DFT results

Task: estimate the ωB97M(2)//PBE0-D3(BJ) result for the gas-phase reaction Ag(dmap) + H2O → Ag(OH) + Hdmap (dmap: 1-dimethylamino-2-propoxo) (remark: not checked against measurements; the saddle lies below the separated products; the reactants first form a complex; the barrier from the reactants' complex may be much higher).
Answer: ΔH^‡ at 298 K for one step, referenced to isolated reactants -62.8 kJ mol⁻¹